the study of a defect (r2SCAN+rVV10, against HSE06's band edges) run on Sn(SCN)F in Pnma, interstitial Au finished: defect formation energy at mid-gap under the most favorable growth conditions = 1.59 eV, interstitial E_f at EF = Eg/2 (elemental chemical potential) = 1.59 eV
the study of a defect (r2SCAN+rVV10, against HSE06's band edges) run on CdInPS in No. 160, Cd-on-In antisite (CdIn) finished: defect formation energy at mid-gap under the most favorable growth conditions = 0.63 eV
the study of a defect (r2SCAN, against HSE06's band edges) run on Al2SiTe in No. 122, Cl at an interstitial site (Cl_i) finished: defect formation energy at mid-gap under the most favorable growth conditions = 2.62 eV, interstitial E_f at EF = Eg/2 (elemental chemical potential) = 0.15 eV
the study of a defect (r2SCAN, against HSE06's band edges) run on ScAl3N4 in No. 8, Be at an interstitial site (Be_i) finished: defect formation energy at mid-gap under the most favorable growth conditions = 0.62 eV, interstitial E_f at EF = Eg/2 (elemental chemical potential) = 0.55 eV
the study of a defect (r2SCAN, against HSE06's band edges) run on Ba2Si5N8 in No. 31, Be at an interstitial site (Be_i) finished: defect formation energy at mid-gap under the most favorable growth conditions = 1.84 eV, interstitial E_f at EF = Eg/2 (elemental chemical potential) = 0.91 eV
the study of a defect (r2SCAN, against HSE06's band edges) run on Mg5ZnN4 in No. 59, C at an interstitial site (C_i) finished: defect formation energy at mid-gap under the most favorable growth conditions = 3.10 eV, interstitial E_f at EF = Eg/2 (elemental chemical potential) = 2.20 eV
the study of a defect (r2SCAN+rVV10, against HSE06's band edges) run on In5SnSb3Te in No. 1, Zn at an interstitial site (Zn_i) finished: defect formation energy at mid-gap under the most favorable growth conditions = 1.39 eV, interstitial E_f at EF = Eg/2 (elemental chemical potential) = 1.20 eV
the study of a defect (r2SCAN, against HSE06's band edges) run on Al2Si2O7 in C2/c, interstitial P finished: defect formation energy at mid-gap under the most favorable growth conditions = 4.79 eV, interstitial E_f at EF = Eg/2 (elemental chemical potential) = 4.79 eV
the study of a defect (r2SCAN+rVV10, against HSE06's band edges, with one trapped carrier's self-interaction removed) run on Rb4SnO3 in Pbca, O on Sn's site finished: defect formation energy at mid-gap under the most favorable growth conditions = 4.24 eV
the study of a defect (r2SCAN, against HSE06's band edges) run on Bi2O2Te in No. 139, S at an interstitial site (S_i) finished: defect formation energy at mid-gap under the most favorable growth conditions = 2.02 eV, interstitial E_f at EF = Eg/2 (elemental chemical potential) = 1.21 eV
the study of a defect (r2SCAN+rVV10, against HSE06's band edges) run on β-SnS in Cmcm, interstitial Co finished: defect formation energy at mid-gap under the most favorable growth conditions = 1.10 eV, interstitial E_f at EF = Eg/2 (elemental chemical potential) = 0.85 eV
the study of a defect (r2SCAN+rVV10, against HSE06's band edges, with one trapped carrier's self-interaction removed) run on monoclinic As2Se3 in No. 14, Be incorporated on the As sublattice (BeAs) finished: defect formation energy at mid-gap under the most favorable growth conditions = 1.05 eV
the study of a defect (r2SCAN+rVV10, against HSE06's band edges) run on Sb8Se9S3 in P-1, Fe on Sb's site finished: defect formation energy at mid-gap under the most favorable growth conditions = 0.99 eV
the study of a defect (r2SCAN, against HSE06's band edges) run on GaAl3P4 in No. 215, Mg incorporated on the Ga sublattice (MgGa) finished: defect formation energy at mid-gap under the most favorable growth conditions = 0.62 eV
the study of a defect (r2SCAN, against HSE06's band edges) run on α-quartz SiO2, Cu incorporated on the Si sublattice (CuSi) finished: defect formation energy at mid-gap under the most favorable growth conditions = 3.08 eV
the study of a defect (r2SCAN+rVV10, against HSE06's band edges) run on HoSeBr in No. 59, Al at an interstitial site (Al_i) finished: defect formation energy at mid-gap under the most favorable growth conditions = 1.60 eV, interstitial E_f at EF = Eg/2 (elemental chemical potential) = 1.60 eV